Computed values

FeS5Ta2 (Cmcm) by r2SCAN+rVV10 → electron affinity E_EA of the free-standing monolayer 5.50 eV, single-layer thickness (outermost atoms, center to center) 4.31 angstrom, bulk layer spacing d 6.20 angstrom, minimum interatomic separation between neighbouring layers 3.53 angstrom